When ZrNbB4 (P6/mmm) is calculated with r2SCAN meta-GGA, the phonon-limited resistivity at 300 K along the best direction in r2SCAN is 6.17 μΩ cm, the ratio of the highest to the lowest resistivity by direction in r2SCAN is 1.26, the phonon-limited resistivity at 77 K by Ziman's formula in r2SCAN is 0.41 μΩ cm, the rise of the phonon-limited resistivity with temperature at 300 K in r2SCAN is 0.491 % per K, the Drude lifetime of the electrons at 300 K in r2SCAN is 15.0 fs and the plasma energy in r2SCAN is 7.01 eV.

We ran r2SCAN meta-GGA on DyGa3 (R-3m) and found that its phonon-limited resistivity at 300 K along the best direction in r2SCAN is 23.37 μΩ cm.

When DyZnGa (P6̄m2) is calculated with r2SCAN meta-GGA, the phonon-limited resistivity at 300 K along the best direction in r2SCAN is 16.19 μΩ cm.

We ran r2SCAN meta-GGA on antiperovskite Ni₃ZnN and found that its phonon-limited resistivity at 300 K along the best direction in r2SCAN is 58.75 μΩ cm, its ratio of the highest to the lowest resistivity by direction in r2SCAN is 1.00, its phonon-limited resistivity at 77 K by Ziman's formula in r2SCAN is 10.51 μΩ cm, its rise of the phonon-limited resistivity with temperature at 300 K in r2SCAN is 0.363 % per K, its Drude lifetime of the electrons at 300 K in r2SCAN is 6.0 fs and its plasma energy in r2SCAN is 3.73 eV.

When MoZn₃ (Pm3̄m) is calculated with r2SCAN meta-GGA, the phonon-limited resistivity at 300 K along the best direction in r2SCAN is 9.12 μΩ cm, the ratio of the highest to the lowest resistivity by direction in r2SCAN is 1.00, the phonon-limited resistivity at 77 K by Ziman's formula in r2SCAN is 1.06 μΩ cm, the rise of the phonon-limited resistivity with temperature at 300 K in r2SCAN is 0.378 % per K, the Drude lifetime of the electrons at 300 K in r2SCAN is 32.6 fs and the plasma energy in r2SCAN is 4.05 eV.

We ran r2SCAN meta-GGA on ScHf₃Be₄Ge₄ (P6̄m2) and found that its phonon-limited resistivity at 300 K along the best direction in r2SCAN is 14.85 μΩ cm, its ratio of the highest to the lowest resistivity by direction in r2SCAN is 1.26, its phonon-limited resistivity at 77 K by Ziman's formula in r2SCAN is 1.97 μΩ cm, its rise of the phonon-limited resistivity with temperature at 300 K in r2SCAN is 0.395 % per K, its Drude lifetime of the electrons at 300 K in r2SCAN is 20.5 fs and its plasma energy in r2SCAN is 3.87 eV.

When Li2PtAs (F-43m) is calculated with r2SCAN meta-GGA, the phonon-limited resistivity at 300 K along the best direction in r2SCAN is 49.42 μΩ cm, the ratio of the highest to the lowest resistivity by direction in r2SCAN is 1.00, the phonon-limited resistivity at 77 K by Ziman's formula in r2SCAN is 11.06 μΩ cm, the rise of the phonon-limited resistivity with temperature at 300 K in r2SCAN is 0.344 % per K, the Drude lifetime of the electrons at 300 K in r2SCAN is 2.8 fs and the plasma energy in r2SCAN is 5.91 eV.

We ran r2SCAN meta-GGA on PdCu2Te (I4/mmm) and found that its phonon-limited resistivity at 300 K along the best direction in r2SCAN is 29.35 μΩ cm, its ratio of the highest to the lowest resistivity by direction in r2SCAN is 3.78, its phonon-limited resistivity at 77 K by Ziman's formula in r2SCAN is 8.24 μΩ cm, its rise of the phonon-limited resistivity with temperature at 300 K in r2SCAN is 0.344 % per K, its Drude lifetime of the electrons at 300 K in r2SCAN is 8.9 fs and its plasma energy in r2SCAN is 3.77 eV.

When InNbS₂ (P6̄m2) is calculated with r2SCAN meta-GGA, the phonon-limited resistivity at 300 K along the best direction in r2SCAN is 66.87 μΩ cm, the ratio of the highest to the lowest resistivity by direction in r2SCAN is 1.09, the phonon-limited resistivity at 77 K by Ziman's formula in r2SCAN is 13.96 μΩ cm, the rise of the phonon-limited resistivity with temperature at 300 K in r2SCAN is 0.358 % per K, the Drude lifetime of the electrons at 300 K in r2SCAN is 7.0 fs and the plasma energy in r2SCAN is 3.14 eV.

We ran r2SCAN meta-GGA on Hf₂B₂N (R3̄m) and found that its phonon-limited resistivity at 300 K along the best direction in r2SCAN is 10.52 μΩ cm, its ratio of the highest to the lowest resistivity by direction in r2SCAN is 1.05, its phonon-limited resistivity at 77 K by Ziman's formula in r2SCAN is 1.06 μΩ cm, its rise of the phonon-limited resistivity with temperature at 300 K in r2SCAN is 0.456 % per K, its Drude lifetime of the electrons at 300 K in r2SCAN is 12.1 fs and its plasma energy in r2SCAN is 6.15 eV.

When Zr₂B₂N (R3̄m) is calculated with r2SCAN meta-GGA, the phonon-limited resistivity at 300 K along the best direction in r2SCAN is 12.08 μΩ cm, the ratio of the highest to the lowest resistivity by direction in r2SCAN is 1.06, the phonon-limited resistivity at 77 K by Ziman's formula is 0.82 μΩ cm, the rise of the phonon-limited resistivity with temperature at 300 K in r2SCAN is 0.470 % per K, the Drude lifetime of the electrons at 300 K in r2SCAN is 11.3 fs and the plasma energy in r2SCAN is 5.88 eV.

We ran r2SCAN meta-GGA on Lu₄Cu₃ZnSn₄ (P4̄3m) and found that its phonon-limited resistivity at 300 K along the best direction in r2SCAN is 18.46 μΩ cm, its ratio of the highest to the lowest resistivity by direction in r2SCAN is 1.00, its phonon-limited resistivity at 77 K by Ziman's formula in r2SCAN is 3.30 μΩ cm, its rise of the phonon-limited resistivity with temperature at 300 K in r2SCAN is 0.353 % per K, its Drude lifetime of the electrons at 300 K in r2SCAN is 24.1 fs and its plasma energy in r2SCAN is 3.31 eV.